Simulation summary

r2SCAN gives Ru5Pt4 (I4/mmm) (+1% uniaxial strain along [110]) a DOS near E_F (about ±0.2 eV) of 0.853 states/eV per atom, an E_strained − E_unstrained of 1.599 meV atom⁻¹ and an applied uniaxial stress (σ > 0 for tension) of 3.572 GPa.